Computed values

Compound	Symmetry	System	Theory	Remark	Result
monoclinic zirconium aluminum carbide (Zr6AlC4)	P21/m, monoclinic	-	DFT-HSE06	-	density of states within about 0.4 eV of the Fermi energy 0.282 states/eV per atom
orthorhombic Nb-W-Mo compound NbW3Mo8	Cmmm, orthorhombic	vanadium atom occupying a Mo lattice site (next to 6 Mo and 2 Nb), 12.5% V-doped	r²SCAN+D3(BJ)-ATM+SOC	-	density of states within about 0.4 eV of the Fermi energy 0.497 states/eV per atom
Pd2Bi	Cmc21	-	HSE03	-	density of states within about 0.4 eV of the Fermi energy 0.293 states/eV per atom
hexagonal Co-Al compound Co2Al5	P63/mmc, hexagonal	point defect Cd_Al (next to 10 Al and 3 Co), 1 in every 20 substituted	vdW-DF-cx	-	density of states within about 0.4 eV of the Fermi energy 0.371 states/eV per atom
Yb9Si13Ge2	R3	far pair	DFT-r2SCAN	doubtful	density of states within about 0.4 eV of the Fermi energy 3.897 states/eV per atom
Pd15WAl32	Im-3m	-	AM05	doubtful	density of states within about 0.4 eV of the Fermi energy 0.375 states/eV per atom
orthorhombic lutetium scandium iron carbide (LuScFe4C4)	F222, orthorhombic	-	DFT-r2SCAN	-	density of states within about 0.4 eV of the Fermi energy 0.570 states/eV per atom
NiCu2O4	Fddd	-	DFT-PBEsol	-	density of states within about 0.4 eV of the Fermi energy 0.566 states/eV per atom; spin polarization near EF -24.31 %; maximum site-projected spin moment 1.337 μ_B
orthorhombic Mg-Zn-Ga compound Mg6ZnGa	Fmmm, orthorhombic	point defect Au_Mg (next to 2 Ga, 8 Mg and 2 Zn), 1 in every 24 substituted	DFT-r2SCAN	-	density of states within about 0.4 eV of the Fermi energy 0.364 states/eV per atom
CaMgY2	P4mm	neutral Y-on-Mg antisite, 32-atom cell	DFT-PBEsol	-	density of states within about 0.4 eV of the Fermi energy 1.296 states/eV per atom
monoclinic barium calcium yttrium telluride (Ba2CaYTe4)	P2/m, monoclinic	-	r²SCAN+SOC	-	density of states within about 0.4 eV of the Fermi energy 0.313 states/eV per atom
monoclinic W6Si3CN2	P2, monoclinic	-	DFT-PBEsol	-	density of states within about 0.4 eV of the Fermi energy 0.425 states/eV per atom; polycrystalline shear modulus in the Voigt-Reuss-Hill approximation 93.34 GPa; polycrystalline Young's modulus (Hill) 251.4 GPa; highest Gamma-point phonon wavenumber of the calculated cell 666.2 cm^-1; enthalpy of mixing ΔH_mix from the Pmm2 end members W2SiN and W2SiC -10.48 meV/atom; Poisson's ratio (Hill) 0.346
tetragonal Ir-In-Al compound Ir3InAl2	P4/mmm, tetragonal	neutral point defect V_Ir (8-fold site), cell size N_atoms = 24	DFT-r2SCAN	-	density of states within about 0.4 eV of the Fermi energy 0.259 states/eV per atom
hexagonal Mg-Y-Ru compound Mg7Y3Ru	P63/mmc, hexagonal	point defect Ir_Ru, 1 in every 4 substituted	DFT-r2SCAN	-	density of states within about 0.4 eV of the Fermi energy 0.609 states/eV per atom
tetragonal tungsten germanide (WGe2)	I4/mmm, tetragonal	point defect Zn_Ge, 1 in every 18 substituted	DFT-r2SCAN	-	density of states within about 0.4 eV of the Fermi energy 0.270 states/eV per atom
NiIn5	I4/mcm	neutral Ni vacancy, 24-atom cell	r²SCAN+rVV10	-	density of states within about 0.4 eV of the Fermi energy 0.354 states/eV per atom
tetragonal Ti-Cu-Al compound Ti4Cu3Al	P4mm, tetragonal	neutral point defect V_Cu (site 3 of 3), cell size N_atoms = 32	DFT (LDA)	-	density of states within about 0.4 eV of the Fermi energy 0.630 states/eV per atom
NbRhAs2	Pnma	Co substituting for Rh, 1 in 8	DFT-PBEsol	-	density of states within about 0.4 eV of the Fermi energy 0.498 states/eV per atom
monoclinic yttrium titanium gallium boride (Y2Ti2Ga2B)	C2/m, monoclinic	-	DFT-PBEsol	-	density of states within about 0.4 eV of the Fermi energy 0.982 states/eV per atom; polycrystalline shear modulus in the Voigt-Reuss-Hill approximation 39.31 GPa; polycrystalline Young's modulus (Hill) 102.3 GPa; highest Gamma-point phonon wavenumber of the calculated cell 648.5 cm^-1; Poisson's ratio (Hill) 0.302; longitudinal wave velocity of the polycrystalline aggregate 5.174 km/s
tetragonal scandium iridium oxide (Sc2IrO6)	P42/mnm, tetragonal	-	DFT (LDA)	-	density of states within about 0.4 eV of the Fermi energy 0.590 states/eV per atom
rhombohedral manganese cobalt aluminum germanide (Mn2Co4AlGe)	R-3m, rhombohedral	-	DFT-PBEsol	-	density of states within about 0.4 eV of the Fermi energy 0.481 states/eV per atom; spin polarization near EF 73.30 %; maximum site-projected spin moment 2.779 μ_B
monoclinic La-Ni-Ga compound La2Ni2Ga	C2/c, monoclinic	point defect Cd_Ga, 1 in every 6 substituted	BEEF-vdW	-	density of states within about 0.4 eV of the Fermi energy 0.791 states/eV per atom
orthorhombic cobalt magnesium aluminum silicide (Co6Mg3Al2Si)	Immm, orthorhombic	-	WC	-	density of states within about 0.4 eV of the Fermi energy 0.656 states/eV per atom
tetragonal Sr2Pd4Ge3Si	P-4m2, tetragonal	neutral point defect V_Ge (5-fold site), cell size N_atoms = 30	DFT-PBEsol	-	density of states within about 0.4 eV of the Fermi energy 0.464 states/eV per atom
delta′-NbN	P63/mmc, hexagonal	-	DFT (LDA)	-	density of states within about 0.4 eV of the Fermi energy 0.323 states/eV per atom
trigonal Ta-Mo compound Ta5Mo4	P-3m1, trigonal	point defect Mn_Mo (next to 8 Ta), 1 in every 16 substituted	HISS	-	density of states within about 0.4 eV of the Fermi energy 0.620 states/eV per atom
monoclinic hafnium zirconium nitride (Hf4Zr3N8)	C2/m, monoclinic	point defect W_Zr (site 2 of 2), 1 in every 6 substituted	DFT-HSE06	-	density of states within about 0.4 eV of the Fermi energy 0.199 states/eV per atom
CsCl-type RhIn	-	point defect Ta_Rh, 1 in every 16 substituted	DFT-PBEsol	-	density of states within about 0.4 eV of the Fermi energy 0.532 states/eV per atom
Ca4MgAg	P4/mmm	-	r²SCAN+D3(BJ)	-	density of states within about 0.4 eV of the Fermi energy 0.831 states/eV per atom
trigonal U2N2Te	P-3m1, trigonal	-	rVV10	-	density of states within about 0.4 eV of the Fermi energy 1.596 states/eV per atom; spin polarization near EF 84.57 %; maximum site-projected spin moment 1.547 μ_B
hexagonal Y-Ir-Rh-Zn compound Y3Ir2RhZn3	P-62m, hexagonal	-	revTPSS	-	density of states within about 0.4 eV of the Fermi energy 0.500 states/eV per atom
monoclinic tin germanide (Sn5Ge7)	P2, monoclinic	neutral point defect V_Sn (site 4 of 4), cell size N_atoms = 24	DFT-PBEsol	-	density of states within about 0.4 eV of the Fermi energy 0.316 states/eV per atom